Computed values

Crystal  Space group  Case  Method  VBM depth below vacuum [eV]
Zr2PdSe6  #12  (100) slab, 9.9 Å film  BEEF-vdW  5.2